DFT results

compound, symmetry, case, method, remark, result
InGaZnO4 in the amorphous state, -, "O atom (bonded to 2 In and 1 Ga; 3.33 Å from the defect) at interstitial H (charge -1; as a hydroxyl; nearest metals Ga at 2.5 Å, Zn at 2.7 Å, In at 3.0 Å, In at 3.2 Å and Zn at 3.6 Å)", r2SCAN, "such values missed their lab check; a learned potential made the glass; metals trap two of the electrons, and in HSE06 such forms are almost never as stable as charge +1; includes a lasting rearrangement of the glass", quadrupole coupling C_Q of ¹⁷O 5.48 MHz; field-gradient asymmetry η 0.71
"Si(100)-(2×1) with two H atoms per dimer, one at each end", -, "surface Si atom (bonded to 3 Si, and to N of the adsorbate; level with the adsorbate-free surface's top heavy atom) beside the adsorbed product of the step Si-H* + HfCp(NMe2)3 → Si-NMe2* + HfH(C5H5)(NMe2)2, at a coverage of 0.85/nm²", HSE06 ΔSCF on r2SCAN+rVV10 geometries, the product may have lower forms, "core-level Si 2p3/2 binding energy (from the vacuum level of the adsorbate-free surface, calibrated to one measured line) 104.46 eV; core-level Si 2p3/2 binding-energy shift (relative to the substrate's own line) 0.55 eV"
clean (110) facet of W, -, "reaction MoCl5 → MoCl4* + Cl* at a full inhibitor layer of tris(dimethylamino)(methyl)silane (bound by SiMe(NMe2)3 → SiC5H15N2* + C2H6N*; 1.3 per nm²), supercell area 1.48 nm², p_gas = 10 Pa", transition-state theory on r2SCAN+rVV10, "not checked against measurements; the inhibitors move aside, over an unknown barrier; the product can fall back, so it assumes a further step that takes 1 s; with estimated vibrations", "log10 of the net rate per site in s⁻¹, ignoring competing reactions (250 °C) -2.1; log10 of the net rate per site in s⁻¹, ignoring competing reactions (400 °C) -1.4; log10 of the net rate per site in s⁻¹, ignoring competing reactions (550 °C) -1.0"
GB diffusion of H in the Σ5 (310)[001] symmetric tilt GB of fcc Rh, -, -, RPBE, the same calculation in r2SCAN missed its lab check, energy of the substitutional H above the most stable state of H there 1.09 eV; energy of the interstitial H above the most stable state of H there 0.00 eV
Ca-doped SrTiO3 perovskite (4 Ca replacing Sr per 8 f.u.), -, "epitaxial (110) film, in-plane biaxial strain of -2%, single quasirandom supercell in space group Pm, a ≤ b in pseudocubic notation", LDA, the same calculation in PBEsol on the r2SCAN+rVV10 structure missed its lab check; for one orientation of the dopants, optical permittivity along a 6.14; optical permittivity along b 5.78; optical permittivity along c 6.18
amorphous In-Ga-Zn oxide (In:Ga:Zn = 4:2:3), -, "O atom (bonded to 2 In and 2 Zn; 3.65 Å from the defect) at an O vacancy holding two H (charge +2; as one H on metal and a hydroxyl; the missing O was bonded to 2 In and 2 Ga; nearest metals Ga at 1.8 Å, Ga at 2.2 Å, In at 2.4 Å, In at 2.5 Å and Zn at 3.5 Å)", r2SCAN, "not checked against measurements; a learned potential made the glass; without the cell's charged background, about 0.2 eV higher per unit of positive charge; with the core hole its sign may differ", initial-state O 1s binding-energy shift (relative to its element's mean in the defect-free film) 0.08 eV; initial-state O 1s binding-energy shift (relative to the same atom without the defect) 0.04 eV
cleavage of the Ge–O bond by aqueous F⁻ in the Ge(OH)3-OGeH3 cluster model of GeO2, -, "microsolvated by 3 extra waters, 1 mol/L etchant, associative route", PBE0-D3(BJ)/SMD//B3LYP-D4, this method missed its lab check, "Gibbs energy barrier at 25 °C (largest rise from the reactants or any minimum reached first) 71.5 kJ/mol; log10 of the Eyring rate per bond in s⁻¹ (25 °C, 1 mol/L of etchant) 0.3"
PdCd, P4/mmm, "(001)-oriented single crystal, current in the (001) plane at 90° to [100], completely diffuse boundary scattering at the surfaces", r2SCAN + a Boltzmann size-effect model, not checked against measurements; its bulk resistivity comes from a calculation that missed its lab check, square-wire resistivity at 295 K (5 nm wide) 45.9 μΩ cm; square-wire resistivity at 295 K (10 nm wide) 25.3 μΩ cm; square-wire resistivity at 295 K (20 nm wide) 14.8 μΩ cm